Computed values

VN(100) (Fm3̄m) on As₂Se₃(010) (P2₁/c) | r²SCAN+rVV10 | shortest interfacial contact distance 2.67 Å | interface dipole potential -0.683 eV
Fm-3m CaF2(111) on F-43m BP(111)B | r²SCAN+rVV10 | ideal work of separation (W_sep) 0.221 J/m^2 | shortest interfacial contact distance 2.40 Å | interface dipole potential -0.443 eV